First-principles data

| Crystal | Case | Functional | Remark | Result |
|---|---|---|---|---|
| S atom adsorbed on bare TiN(100) | at an adsorbate coverage of 0.86 per square nanometre | r2SCAN+rVV10 | a bond of the surface opens | deformation energy of the surface 1.52 eV; E_int between the deformed adsorbate and surface -5.80 eV; nonlocal vdW term of the adsorption energy -0.10 eV; change in vibrational zero-point energy (ZPE) due to adsorption 0.04 eV; highest-frequency harmonic mode of the adsorbate 513 1/cm |
| amorphous phase of In-Ga-Zn-O with 2:1:2 cation stoichiometry | O atom (bonded to 2 In, 1 Ga and 1 Zn; 3.56 Å from the defect) at interstitial H (charge -1; as a hydroxyl; nearest metals Zn at 2.5 Å, In at 2.7 Å, Ga at 2.7 Å, Ga at 2.9 Å and Ga at 3.0 Å) | r2SCAN | such values missed their lab check; a learned potential made the glass; it may ionize in a larger cell; metals trap two of the electrons, and in HSE06 such forms are almost never as stable as charge +1; includes a lasting rearrangement of the glass | C_Q (e²qQ/h) of ¹⁷O 2.48 MHz; electric-field-gradient (EFG) asymmetry η 0.53 |
| O vacancy with two H inside, in amorphous InZnO (cation ratio In:Zn = 1:2) | site average | DD-PBE0 | a learned potential made the glass; not checked against measurements | reaction energy (eV/H) for vacancy filling from gaseous H2, empty q = 0, filled q = 0, Fermi level pinned at the CBM, negative = favorable 0.36 eV; reaction energy (eV/H) for vacancy filling from gaseous H2, empty q = +2, filled q = 0, Fermi level pinned at the CBM, negative = favorable -0.12 eV |
| amorphous In2O3 | In atom (bonded to 6 O; 3.49 Å from the defect) at an O vacancy holding two H (charge 0; as two H on metals; the missing O was bonded to 4 In; nearest metals In at 2.0 Å, In at 2.2 Å, In at 2.3 Å, In at 2.6 Å and In at 3.7 Å) | r2SCAN | such values missed their lab check, which had only other elements; a learned potential made the glass | C_Q(¹¹⁵In) -181 MHz; electric-field-gradient (EFG) asymmetry η 0.64 |